Calculated properties

crystal & symmetry & method & result \\
\hline
Cr2CoRh & Pmmm & r2SCAN with spin–orbit coupling & orbital moments (spins along [1 0 −0.20], Cr) -0.002 μB; orbital moments (spins along b, Cr) -0.005 μB \\
C4H8Cl3MnN & Cmc21 & r2SCAN with spin–orbit coupling & orbital moments (spins along b, Mn) 0.005 μB; orbital moments (spins along a, Mn) 0.005 μB \\
Sc2Ni9Cu & P4/mmm & r2SCAN with spin–orbit coupling & orbital moments (spins along c, Sc) -0.001 μB; orbital moments (spins along a, Sc) -0.002 μB \\
Y2CoIr & Fm-3m & r2SCAN with spin–orbit coupling & orbital moments (spins along a, Ir) 0.015 μB \\
CrFeB3 & Cmcm & r2SCAN with spin–orbit coupling & orbital moments (spins along c, Cr) -0.006 μB; orbital moments (spins along c, Fe) 0.019 μB; orbital moments (spins along b, Cr) -0.014 μB; orbital moments (spins along b, Fe) 0.026 μB \\
Ag2MnGaS4 & I-4 & r2SCAN with spin–orbit coupling & orbital moments (spins along c, Mn) -0.002 μB; orbital moments (spins along [110], Mn) -0.003 μB; orbital moments (spins along [110], S) -0.003 μB \\
KLiMnI4 & I-4 & r2SCAN with spin–orbit coupling & orbital moments (spins along c, Mn) 0.039 μB; orbital moments (spins along c, I) 0.002 μB; orbital moments (spins along [430], Mn) 0.018 μB; orbital moments (spins along [430], I) 0.003 μB \\
Ti3MnCo2 & P4/mmm & r2SCAN with spin–orbit coupling & orbital moments (spins along a, Co) 0.040 μB \\
V5WMn6 & Cmmm & r2SCAN with spin–orbit coupling & orbital moments (spins along c, W) 0.006 μB; orbital moments (spins along a, W) 0.015 μB \\
Na2FeRhO4 & P2/m & r2SCAN with spin–orbit coupling & orbital moments (spins along [1 0 −0.16], Fe) 0.026 μB; orbital moments (spins along b, Fe) 0.020 μB \\
MnNi14Ir & Amm2 & r2SCAN with spin–orbit coupling & orbital moments (spins along a, Mn) 0.042 μB; orbital moments (spins along a, Ir) 0.004 μB; orbital moments (spins along c, Mn) 0.040 μB; orbital moments (spins along c, Ir) 0.021 μB \\
CrCuGa2 & P4/mmm & r2SCAN with spin–orbit coupling & orbital moments (spins along c, Cr) -0.018 μB; orbital moments (spins along a, Cr) -0.017 μB \\
MgMn2Pt9 & P4/mmm & r2SCAN with spin–orbit coupling & orbital moments (spins along c, Mn) 0.022 μB; orbital moments (spins along a, Mn) 0.023 μB \\
NbCoIrZn & F-43m & r2SCAN with spin–orbit coupling & orbital moments (spins along c, Co) 0.045 μB; orbital moments (spins along c, Ir) 0.030 μB; orbital moments (spins along a, Co) 0.040 μB; orbital moments (spins along a, Ir) 0.015 μB \\
Fe2NiGaN & P4/mmm & r2SCAN with spin–orbit coupling & orbital moments (spins along c, Fe) 0.032 μB; orbital moments (spins along a, Fe) 0.035 μB \\
MgMnGe & Pnma & r2SCAN with spin–orbit coupling & orbital moments (spins along c, Mn) 0.015 μB; orbital moments (spins along a, Mn) 0.015 μB \\
MnCl2·2H2O & C2/m & r2SCAN with spin–orbit coupling & orbital moments (spins along b, Mn) 0.004 μB; orbital moments (spins along [1 0 0.14], Mn) 0.003 μB \\
Cr3CoIr12 & P4/mmm & r2SCAN with spin–orbit coupling & orbital moments (spins along c, Co) 0.087 μB; orbital moments (spins along [110], Co) 0.092 μB \\
Ni2FeTe2 & P21/m & r2SCAN with spin–orbit coupling & orbital moments (spins along [1 0 −0.05], Fe) 0.069 μB; orbital moments (spins along [0.07 0 1], Fe) 0.066 μB \\
Ti5Mn4Ru & P4/mmm & r2SCAN with spin–orbit coupling & orbital moments (spins along c, Ru) 0.011 μB; orbital moments (spins along a, Ru) 0.010 μB \\
MnSn2 (manganese distannide) & I4/mcm & r2SCAN with spin–orbit coupling & orbital moments (spins along c, Mn) 0.020 μB; orbital moments (spins along a, Mn) 0.024 μB \\
FeRhIr6 & P4/mmm & r2SCAN with spin–orbit coupling & orbital moments (spins along c, Fe) 0.094 μB; orbital moments (spins along a, Fe) 0.089 μB \\
Mn5Sb & Cmmm & r2SCAN with spin–orbit coupling & orbital moments (spins along c, Sb) 0.003 μB; orbital moments (spins along a, Sb) 0.003 μB \\
Ti2MnPd9 & P4/mmm & r2SCAN with spin–orbit coupling & orbital moments (spins along c, Mn) 0.013 μB; orbital moments (spins along a, Mn) 0.013 μB \\
HfZrFe2 & Fm-3m & r2SCAN with spin–orbit coupling & orbital moments (spins along c, Fe) 0.019 μB; orbital moments (spins along a, Fe) 0.016 μB \\
Ni4Rh4Cu & I4/mmm & r2SCAN with spin–orbit coupling & orbital moments (spins along c, Rh) 0.066 μB; orbital moments (spins along c, Cu) 0.006 μB; orbital moments (spins along a, Rh) 0.062 μB; orbital moments (spins along a, Cu) 0.001 μB \\
Ta2MnAl3 & P63/mmc & r2SCAN with spin–orbit coupling & orbital moments (spins along c, Ta) 0.000 μB; orbital moments (spins along c, Mn) 0.044 μB; orbital moments (spins along a, Ta) 0.009 μB; orbital moments (spins along a, Mn) 0.072 μB \\
La2HfFe9 & R-3m & r2SCAN with spin–orbit coupling & orbital moments (spins along c, Hf) -0.053 μB; orbital moments (spins along a, La) -0.016 μB; orbital moments (spins along a, Hf) -0.061 μB \\
YTaFe2 & P4/mmm & r2SCAN with spin–orbit coupling & orbital moments (spins along c, Y) 0.003 μB; orbital moments (spins along c, Ta) -0.014 μB; orbital moments (spins along [110], Y) 0.003 μB; orbital moments (spins along [110], Ta) -0.002 μB \\
ScCoIr2B & P4/mmm & r2SCAN with spin–orbit coupling & orbital moments (spins along c, Ir) 0.007 μB; orbital moments (spins along a, Sc) -0.009 μB; orbital moments (spins along a, Co) 0.001 μB; orbital moments (spins along a, Ir) 0.016 μB \\
FeVO4 (iron vanadate) & Cmcm & r2SCAN with spin–orbit coupling & orbital moments (spins along c, Fe) 0.016 μB; orbital moments (spins along a, Fe) 0.014 μB \\
Fe14AlSi & P4/mmm & r2SCAN with spin–orbit coupling & orbital moments (spins along c, Si) -0.002 μB; orbital moments (spins along a, Si) -0.002 μB \\